Simulation summary

- bare W(110), inhibitor layer of chlorotrimethylsilane (bound by SiMe3Cl → SiC3H9* + Cl*), 1.48 nm² cell: optB88-vdW//r2SCAN+rVV10 (remark: r2SCAN+rVV10 missed its lab check on layers' densities and losses; its electronic state is in doubt) areal density at saturation (limit: no sites left, or further molecules bound more than 0.6 eV less strongly than the first) 2.0 molecules per nm²
- amorphous HfO2 with 6.7 OH per nm², inhibitor layer of acetylacetone (enol) (bound by Hacac + OH* → C5H7O2* + H2O), 1.19 nm² cell: rev-vdW-DF2//r2SCAN+rVV10 (remark: r2SCAN+rVV10 missed its lab check on layers' densities and losses; one patch of a glass that a learned potential made) areal density at saturation (limit: no sites left, or further molecules bound more than 1.1 eV less strongly than the first) 3.3 molecules per nm²
- amorphous Al2O3 film surface with an areal OH density of 7.2/nm², inhibitor layer of pinacolborane (bound by HBpin + H* → BC6H12O2* + H2), lateral cell area: 1.11 nm²: ωB97M-V//r2SCAN+rVV10 (remark: r2SCAN+rVV10 missed its lab check on layers' densities and losses; one patch of a glass that a learned potential made; the slab has a lower form) areal density at saturation (limit: no sites left, or further molecules bound more than 0.6 eV less strongly than the first) 2.7 molecules per nm²
- bare (0001) face of ruthenium, inhibitor layer of phenol (bound by phenol → C6H5O* + ½ H2), lateral cell area: 1.57 nm²: rev-vdW-DF2//r2SCAN+rVV10 (remark: r2SCAN+rVV10 missed its lab check on layers' densities and losses) areal density at saturation (limit: no sites left, or further molecules bound more than 2.0 eV less strongly than the first) 2.5 molecules per nm²
- H-covered Si0.5Ge0.5(100)-(2×1) in which both atoms of every dimer carry one H each, inhibitor layer of aniline (bound by aniline → C6H6N* + H*, opening a bond of the surface), lateral cell area: 1.22 nm²: r2SCAN+rVV10 (remark: this method missed its lab check on layers' densities and losses; this layer may not form) areal density at saturation (limit: no sites left, or further molecules bound more than 0.5 eV less strongly than the first) 3.3 molecules per nm²
- amorphous SiO2 film surface with an areal OH density of 4.1/nm², inhibitor layer of pivalic acid (bound by tBuCOOH + OH* → C5H9O2* + H2O), lateral cell area: 1.45 nm²: r2SCAN+rVV10 (remark: this method missed its lab check on layers' densities and losses; one patch of a glass that a learned potential made; the slab has a lower form) areal density at saturation (limit: no sites left, or further molecules bound more than 0.7 eV less strongly than the first) 2.8 molecules per nm²
- bare (111) face of copper, inhibitor layer of benzaldehyde (bound by benzaldehyde → C7H5O* + ½ H2), lateral cell area: 1.48 nm²: optB88-vdW//r2SCAN+rVV10 (remark: r2SCAN+rVV10 missed its lab check on layers' densities and losses; the full layer is unfavourable at 200 °C and 100 Pa; this layer may not form) areal density at saturation (limit: no sites left, or further molecules bound more than 0.5 eV less strongly than the first) 4.7 molecules per nm²
- bare (110) face of molybdenum, inhibitor layer of phenol (bound by phenol → C6H5O* + ½ H2), lateral cell area: 1.54 nm²: optB88-vdW//r2SCAN+rVV10 (remark: r2SCAN+rVV10 missed its lab check on layers' densities and losses) areal density at saturation (limit: no sites left, or further molecules bound more than 2.0 eV less strongly than the first) 2.6 molecules per nm²
- amorphous Ta2O5 film surface with an areal OH density of 4.7/nm², inhibitor layer of trimethoxy(propyl)silane (bound by Si(nPr)(OMe)3 + H* → SiC5H13O2* + CH4O), lateral cell area: 1.27 nm²: r2SCAN+rVV10 (remark: this method missed its lab check on layers' densities and losses; one patch of a glass that a learned potential made; the slab has a lower form) areal density at saturation (limit: no sites left, or further molecules bound more than 0.5 eV less strongly than the first) 1.6 molecules per nm²
- amorphous Si3N4 with 4.3 NH2 and 4.3 NH per nm², inhibitor layer of benzenethiol (bound by PhSH + NH2* → C6H5S* + NH3), 1.16 nm² cell: ωB97M-V//r2SCAN+rVV10 (remark: r2SCAN+rVV10 missed its lab check on layers' densities and losses; one patch of a glass that a learned potential made; the slab has a lower form; this layer may not form) areal density at saturation (limit: no sites left, or further molecules bound more than 0.6 eV less strongly than the first) 3.4 molecules per nm²
- clean RuO2(110) surface, inhibitor layer of aniline (bound by aniline → C6H6N* + H*), lateral cell area: 1.18 nm²: rev-vdW-DF2//r2SCAN+rVV10 (remark: r2SCAN+rVV10 missed its lab check on layers' densities and losses; another form of the layer is likelier; its electronic state is in doubt) areal density at saturation (limit: no sites left, or further molecules bound more than 0.6 eV less strongly than the first) 1.7 molecules per nm²
- bare (0001) face of cobalt, inhibitor layer of butylphosphonic acid (bound by BuPO3H2 → PC4H10O3* + ½ H2), lateral cell area: 1.47 nm²: rev-vdW-DF2//r2SCAN+rVV10 (remark: r2SCAN+rVV10 missed its lab check on layers' densities and losses) areal density at saturation (limit: no sites left, or further molecules bound more than 1.4 eV less strongly than the first) 5.4 molecules per nm²
- hydroxylated monoclinic ZrO2 (-111) surface with a bridging OH density of 4.5 nm⁻², inhibitor layer of aniline (bound by aniline + OH* → C6H6N* + H2O), lateral cell area: 1.33 nm²: rev-vdW-DF2//r2SCAN+rVV10 (remark: r2SCAN+rVV10 missed its lab check on layers' densities and losses) areal density at saturation (limit: no sites left, or further molecules bound more than 0.5 eV less strongly than the first) 3.0 molecules per nm²
- (OH + H)/Si(100)-(2×1) (1 OH and 1 H per dimer, all OH on the same side of the row), inhibitor layer of (dimethylamino)trimethylsilane (bound by SiMe3(NMe2) + H* → SiC3H9* + C2H7N), lateral cell area: 1.18 nm²: HSE06-D3(BJ)//r2SCAN+rVV10 (remark: r2SCAN+rVV10 missed its lab check on layers' densities and losses) areal density at saturation (limit: no sites left, or further molecules bound more than 0.5 eV less strongly than the first) 3.4 molecules per nm²
- amorphous WO3 with an OH density of 4.1 nm⁻², as a model of native W oxide, inhibitor layer of (dimethylamino)trimethylsilane (bound by SiMe3(NMe2) + H* → SiC3H9* + C2H7N), lateral cell area: 1.46 nm²: optB88-vdW//r2SCAN+rVV10 (remark: r2SCAN+rVV10 missed its lab check on layers' densities and losses; one patch of a glass that a learned potential made; sensitive to the site) areal density at saturation (limit: no sites left, or further molecules bound more than 1.0 eV less strongly than the first) 2.7 molecules per nm²
- clean TiN(100) surface, inhibitor layer of methanesulfonic acid (bound by MeSO3H → CH3SO3* + ½ H2), lateral cell area: 1.78 nm²: optB88-vdW//r2SCAN+rVV10 (remark: r2SCAN+rVV10 missed its lab check on layers' densities and losses) areal density at saturation (limit: no sites left, or further molecules bound more than 2.0 eV less strongly than the first) 5.6 molecules per nm²